| Compound | Space group | Theory | Computed band gap E_g [eV] |
|---|---|---|---|
| Cu4As | I4/m | HSE06 | 0.00 |